gallium phosphide GaP, Sn-on-P substitution, charge state 0, total spin 1/2, approximate point group C1
functional: r²SCAN on HSE06 geometries
combined contribution of all gallium atoms to the net spin magnetisation: 0.30 electrons
combined contribution of all phosphorus atoms to the net spin magnetisation: 0.44 electrons
combined contribution of all tin atoms to the net spin magnetisation: 0.26 electrons

monoclinic ZrO2 [P21/c], Ga on Zr's site next to Ge on Zr's site, charge 0, spin 1/2, about C1 symmetry
functional: HSE06
remark: a lower, rearranged state exists
combined contribution of all gallium atoms to the net spin magnetisation: -0.01 electrons
combined contribution of all germanium atoms to the net spin magnetisation: -0.01 electrons
combined contribution of all oxygen atoms to the net spin magnetisation: 1.02 electrons
combined contribution of all zirconium atoms to the net spin magnetisation: -0.01 electrons

gallium nitride GaN, K-on-Ga substitution, defect charge 0, total spin 1, approximate point group Cs
functional: DD-PBE0 on HSE06 geometries
combined contribution of all gallium atoms to the net spin magnetisation: -0.03 electrons
combined contribution of all potassium atoms to the net spin magnetisation: 0.08 electrons
combined contribution of all nitrogen atoms to the net spin magnetisation: 1.95 electrons

magnesium oxide MgO, vacancy–Ga complex (Vac$_{Mg}$–Ga$_{Mg}$), charge state 0, total spin 1/2, point group approx. Cs
functional: DD-PBE0 on HSE06 geometries
remark: HSE06, which gave the structure, may spread the hole too far
combined contribution of all gallium atoms to the net spin magnetisation: 0.00 electrons
combined contribution of all magnesium atoms to the net spin magnetisation: -0.01 electrons
combined contribution of all oxygen atoms to the net spin magnetisation: 1.01 electrons

beta-Ga$_2$O$_3$ [C2/m], vacancy–Ti complex (Vac$_{Ga}$–Ti$_{Ga}$), defect charge +1, S = 1/2, Ga positions (4 × O, d$_{avg}$ = 1.84 Å) and (4 × O, d$_{avg}$ = 1.84 Å), ~C2 point symmetry
functional: PBEsol on HSE06 geometries
remark: the ground state is unsure; may be spin-contaminated
combined contribution of all gallium atoms to the net spin magnetisation: -0.02 electrons
combined contribution of all oxygen atoms to the net spin magnetisation: 1.00 electrons
combined contribution of all titanium atoms to the net spin magnetisation: 0.02 electrons